Simulation summary

GLLB-SC predicts that a 2D sheet of PtS2Se2Sn (-1.2% biaxial strain in its plane) has an electron effective mass of 0.51 m_e.

When unstrained SiC (alpha, wurtzite, P63mc) is measured, the electron mass is 0.6 m_e (300 K). DFT-PBEsol predicts that 14H-silicon carbide (+3% biaxial strain in the (10-10) plane, other dimensions held) has an electron effective mass of 0.45 m_e.

optB88-vdW gives monoclinic InN8ScY6 (P2/m, no. 10) (+1% biaxial strain in the (001) plane) an electron effective mass of 0.25 m_e.

r2SCAN+D3(BJ) predicts that W3MoS6Te2 (Pm) has an electron effective mass of 0.64 m_e.

DFT-PBEsol predicts that rhombohedral BaMgOS (R3m, no. 160) has an electron effective mass of 0.31 m_e.

DFT (LDA) gives rhombohedral Al2As3In2P (R3m, no. 160) an electron effective mass of 0.06 m_e.

DFT-PBEsol predicts that tetragonal MgTe3Zn2 (P-4m2, no. 115) (+4.5% shear strain between [100] and [001]) has an electron effective mass of 0.11 m_e.

DFT-r2SCAN gives HfGeO4 (P-4m2) an electron effective mass of 0.29 m_e.